Crystal & Space group & Theory & Remark & E$_{form}$ [eV atom⁻¹] & experiment \\
\hline
monoclinic Ge$_6$TeSe$_5$ & Cm, #8 & SevenNet-0 (machine-learned potential) & - & -0.22 & - \\
orthorhombic Rb$_2$CuAgHfTe$_4$ & C222, #21 & DFT-r2SCAN & - & -0.89 & - \\
LaAlGeO5 & C2/c & DFT-HSE06 & - & -2.85 & - \\
Sb2Ga2STeSe4 & Cm & PET-MAD-S 1.6 (machine-learned potential) & doubtful: it includes the strain energy of another functional's geometry & -0.36 & - \\
rhombohedral AgMnSe$_2$ & R3m, #160 & DFT-HSE06 & not the ground state; doubtful: it includes the strain energy of another functional's geometry & -0.46 & - \\
tetragonal Sc$_2$RuBi & P4/mmm, #123 & OFR2 & doubtful: it includes the strain energy of another functional's geometry & -0.55 & - \\
trigonal Mg$_3$CdCu$_6$Si$_2$ & P3m1, #156 & TM & doubtful: it includes the strain energy of another functional's geometry & -0.21 & - \\
Rb3Na6Sb2AsO12 & I222 & DFT-PBEsol & - & -1.67 & - \\
orthorhombic Mo$_3$W$_3$Ir$_4$Ni$_2$ & Imm2, #44 & BEEF-vdW & doubtful: it includes the strain energy of another functional's geometry & -0.04 & - \\
V2Mo2Si7Ge & Cm & PET-OMat-S (machine-learned potential) & - & -0.40 & - \\
tetragonal Nb$_5$Cr$_4$Al & P4/mmm, #123 & DFT-PBEsol & - & 0.02 & - \\
orthorhombic aluminum arsenate (AlAsO$_4$) & Cmmm, #65 & DFT (LDA) & doubtful: it includes the strain energy of another functional's geometry & -2.42 & AlAsO4 (P3121): formation enthalpy -1431.1 kJ/mol (298.15 K) \\